Simulation summary

hydroxylated m-ZrO2(-111) slab with 4.5 bridge-bonded OH per nm² of surface, C atom (bonded to 3 H and C; one of 4 alike) of intact adsorbed SiH2(NEt2)2, surface coverage 0.75 nm⁻² | r2SCAN on r2SCAN+rVV10 geometries (remark: a bond of the surface opens) | ground-state QTAIM charge of C: -0.01 e | C Bader charge (core-hole state, incl. hole charge): -1.11 e | extra electrons in the adsorbate's Bader volumes with the core hole relative to the ground state (overestimate of charge transfer): 0.14 | range of initial-state C 1s core-level shifts among like atoms (max − min): 0.27 eV
a-Al2O3 with OH coverage of 7.2 nm⁻², C atom (in a molecule with no bond to the surface; bonded to 2 H, C and Ru; one of 2 alike) of intact adsorbed tricarbonyl(2,3-dimethylbutadiene)ruthenium, surface coverage 0.90 nm⁻² | r2SCAN on r2SCAN+rVV10 geometries (remark: one small patch, and a learned potential made the glass; the surface is metastable, as it has a lower form) | ground-state QTAIM charge of C: -0.13 e | C Bader charge (core-hole state, incl. hole charge): -1.22 e | extra electrons in the adsorbate's Bader volumes with the core hole relative to the ground state (overestimate of charge transfer): 0.06
aminated monoclinic HfO2(001), with 3.8 bridging NH2 and 3.8 bridging OH per nm², C atom (in C8H25N4Sn; bonded to 3 H and N; 1.7 Å above the adsorbate-free surface's top heavy atom; one of 6 alike) of reacted Sn(NMe2)4 (turned into C8H25N4Sn (with H from the slab, on Hf and N)), coverage 0.95 per nm² | r2SCAN on r2SCAN+rVV10 geometries (remark: the surface is metastable, as it has a lower form; other products may be lower) | ground-state QTAIM charge of C: 0.43 e | C Bader charge (core-hole state, incl. hole charge): -0.79 e | extra electrons in the adsorbate's Bader volumes with the core hole relative to the ground state (overestimate of charge transfer): 0.15 | range of initial-state C 1s core-level shifts among like atoms (max − min): 0.30 eV
Ir(111) surface with a 1/4 ML (2×2) oxygen overlayer in fcc hollow sites, C atom (bonded to 3 H and C) of intact adsorbed HNEtMe, surface coverage 0.98 nm⁻² | r2SCAN on r2SCAN+rVV10 geometries (remark: the hole is probably overscreened in this small cell) | C Bader charge (core-hole state, incl. hole charge): -1.11 e | extra electrons in the adsorbate's Bader volumes with the core hole relative to the ground state (overestimate of charge transfer): 0.30